DFT results

We ran LDA on AuInTe2(11-20) (space group #156) (film thickness 9.1 Å) and found that its ionization energy is 5.12 eV.
We ran r2SCAN on PbSe (space group #139) and found that its calculated band gap is 0.61 eV. As measured, PbSe (phase not stated) has a band gap of 0.26 eV (direct, at L point).
When the Hg(Ga) defect in Ga2MoO6 (space group #136) (1 out of 8) is calculated with PBE (remark: doubtful), the calculated widest gap near the Fermi level is 0.576 eV.
When PdPb2(101) (space group #140) (film thickness 6.7 Å) is calculated with r2SCAN (remark: doubtful: it includes the strain energy of another functional's geometry), the surface energy is 0.58 J/m2.
When a neutral W-on-Se antisite (site 2 of 2) in W3S4Se2 (space group Cm) (27-atom cell) is calculated with r2SCAN, the net spin moment of the cell is 2 μB and the largest spin moment on one atom is 1.707 μB.
We ran PET-MAD-S 1.6 (machine-learned potential) on GaAlNAs(11-20) (space group #156) (film thickness 3.5 Å) and found that its surface energy is 0.15 J/m2.
When In4Te2SeS (space group #8) is calculated with PET-MAD-S 1.6+D3(BJ) (machine-learned potential) (remark: without LO-TO splitting), the top optical phonon is 259 cm-1.
We ran PBE on the (001) surface of tetragonal BaO2 (space group I4/mmm) (3.5 Å film) and found that its electron affinity is 1.48 eV.
We ran PBEsol on the (010) surface of wolframite InTaO4 (space group P2/c) (17.4 Å film) and found that its ionization energy is 7.04 eV.
We ran AM05 on the Sr(Cs) defect in CsCdF3 (space group #166) (ε_biaxial = +3%, strain plane (111) in the ordered-cell basis, doping level 1/8) and found that its calculated widest gap near the Fermi level is 3.055 eV and its calculated gap between filled and empty levels is 0.000 eV.
We ran PBEsol on CoNi2Si6(10-10) (space group #164) (film thickness 6.5 Å) and found that its mean distance to the nearest neighbour is 2.278 Å, its distance between the film's outermost nuclei is 5.346 Å and its shortest distance between two atoms is 2.231 Å.
We ran PBEsol on the P(N) defect in AlN (space group #216) (1 out of 27) and found that its lattice constant a is 4.418 Å, its mean distance from the doped site to its 4 nearest neighbours is 2.175 Å and its change in volume per atom is 2.812 %.
When the H(i)^{0} defect in hcp Al (36-atom cell, chemical potentials of the pure elements) is calculated with r2SCAN (remark: doubtful: it includes the strain energy of another functional's geometry), the defect formation energy is 0.80 eV.
When CuAu-ordered GaAs0.5P0.5 is calculated with PBEsol, the volume is 21.3 Å³/atom.
When Zn substituting for Ga in GaSb (space group R3m) (under -1.5% of biaxial strain in the (111) plane, 1 in 16) is calculated with LDA (remark: doubtful: it includes the strain energy of another functional's geometry), the substitution energy is 0.28 eV.
We ran PBEsol on α-ThSiO4(110) (film thickness 10.1 Å) and found that its ionization energy is 7.06 eV.
We ran LDA on ordered Al0.5Ga0.5P (space group #115) and found that its highest zone-centre vibration of the computed cell is 447.2 cm⁻¹.
When α-Ca(110) (film thickness 7.8 Å) is calculated with PET-OMat-S (machine-learned potential), the surface energy is 0.47 J/m2.
We ran PBE on L21 CrFe2Al and found that its density of states within about 0.2 eV of the Fermi level is 0.929 states/eV per atom, its mean Fermi velocity is 1.268 10⁵ m/s, its spin polarisation near the Fermi level is 89.74 % and its largest spin moment on one atom is 1.096 μB.
When Li3Sb(110) (space group #225) (film thickness 4.6 Å) is calculated with HSEsol, the electron affinity is 2.67 eV. As measured, Li3Sb (hexagonal, P63/mmc) has an electron affinity of 2.9 eV (n-type).
When the S(i)^{0} defect in Sb2SSeTe (space group #160) (35-atom cell, chemical potentials of the pure elements) is calculated with LAK (remark: doubtful: it includes the strain energy of another functional's geometry), the defect formation energy is 1.89 eV.
When Br substituting for Te in Zr6FeTe2 (space group P31m) (1 in 6) is calculated with r2SCAN, the lattice constant a is 7.790 Å, the lattice constant c is 3.589 Å, the mean distance from the doped site to its 9 nearest neighbours is 2.983 Å and the change in volume per atom is -0.907 %.
When SnSi2Ge3(100) (space group #119) (hydrogen-terminated film, 6.1 Å thick) is calculated with PBE, the ionization energy is 4.52 eV.
We ran PBE on Li2ZnGe(110) (space group #216) (film thickness 10.8 Å) and found that its work function is 3.30 eV.